Calculated properties

We ran vdW-DF3-opt1 on GaAu (11-20) (P63/mmc, No. 194) (9.6 Å film) (remark: doubtful: it includes the strain energy of another functional's geometry) and found that its surface energy is 1.00 J/m2.
We ran mBJ on Ca4Cs4AsPSb2 (I4mm, No. 107) (remark: doubtful) and found that its hole mass (harmonic mean over directions) is 2.060 m_e.